| crystal | space group | method | remark | result |
|---|---|---|---|---|
| Fr2RhF5 | P4/mmm, tetragonal | r2SCAN meta-GGA | - | volume 23.2 Å³/atom |
| Sc3GeO | Pm-3m, cubic | MACE-MPA-0 (machine-learned potential) | without LO-TO splitting | highest-frequency Γ mode without LO–TO splitting 406 cm-1 |
| LaAg5 | F-43m, cubic | r2SCAN meta-GGA | doubtful | Drude plasma energy ħω_p averaged over directions 2.717 eV |
| Nb2CuC | P63/mmc | r2SCAN meta-GGA | - | volume 14.0 Å³/atom |